DFT results

Al₂NbTi₂ (space group C2/m) / r²SCAN / enthalpy of formation -0.34 eV per atom
Sn2Sb2O5 (space group P21/c) / r²SCAN / enthalpy of formation -1.44 eV per atom
Tm2B31C4 (space group P-3m1) / r²SCAN / enthalpy of formation -0.26 eV per atom
Ta₅Ge (space group C2/m) / r²SCAN / enthalpy of formation -0.04 eV per atom
BaReO3 (space group P63/mmc) / HSE / enthalpy of formation -2.14 eV per atom
Mo₂ZrO₅ (space group C2/m) / r²SCAN / enthalpy of formation -2.43 eV per atom
ordered FeTe₀.₅Se₁.₅ (space group Pm) / r2SCAN+rVV10 / enthalpy of formation -0.24 eV per atom
Mn₃Mg₂O₈ (space group R3̄m) / HSE / enthalpy of formation -2.03 eV per atom
Nb₂SeS₂ (space group P2₁/m) / r2SCAN+rVV10 / enthalpy of formation -1.21 eV per atom
GeW₂O₆ (space group P2₁/m) / r²SCAN / enthalpy of formation -2.03 eV per atom
In₂B (space group P6/mmm) / r²SCAN / enthalpy of formation 0.24 eV per atom
MgNiTi4N6 (space group P21/m) / r²SCAN / enthalpy of formation -1.46 eV per atom
YbSiBr₆ (space group R3̄) / r2SCAN+rVV10 / enthalpy of formation -1.18 eV per atom
VSr₅Sb₄ (space group P1) / r²SCAN / enthalpy of formation -1.10 eV per atom
BiPbAlGaMgLi (space group P1̄) / r²SCAN / enthalpy of formation -0.20 eV per atom
Zn₃Li₂P₂H₂ (space group P2₁) / r²SCAN / enthalpy of formation -0.40 eV per atom
Sb₂B₄O₁₂C₂ (space group P1) / r2SCAN+rVV10 / enthalpy of formation -1.89 eV per atom
RuZr₄Si₄ (space group C2/m) / r²SCAN / enthalpy of formation -0.97 eV per atom
RuTa (space group P2/m) / revTPSS / enthalpy of formation -0.36 eV per atom
K₂RbP (space group Fm3̄m) / LAK / enthalpy of formation -0.32 eV per atom
Nb₃InO₆ (space group P1) / r²SCAN / enthalpy of formation -2.39 eV per atom
NaMnVF7 (space group Cc) / r2SCAN+U / enthalpy of formation -3.03 eV per atom
HfSi₂N₄ (space group Cmce) / r²SCAN / enthalpy of formation -1.26 eV per atom
RuVAs (space group Pnma) / GGA-PBEsol / enthalpy of formation -0.34 eV per atom
WMnSiS₆ (space group Pm) / r2SCAN+rVV10 / enthalpy of formation -0.78 eV per atom
IrTh₃H₄O₄ (space group P4/mbm) / r2SCAN+rVV10 / enthalpy of formation -2.28 eV per atom
PdRh₃Fe₄ (space group Im3̄m) / r²SCAN / enthalpy of formation -0.17 eV per atom
AlCd₄PTe₄ (space group P2₁) / r2SCAN+rVV10 / enthalpy of formation -0.51 eV per atom
Nb₃K₂SbO₁₁ (space group C2/c) / r²SCAN / enthalpy of formation -2.57 eV per atom
Cu₆Rb₇O₁₃ (space group Cmcm) / r2SCAN+U / enthalpy of formation -1.07 eV per atom
Zn₂FeHf (space group Pnma) / r²SCAN / enthalpy of formation -0.20 eV per atom
RhSr₂Se₃F (space group Pc) / r²SCAN / enthalpy of formation -2.04 eV per atom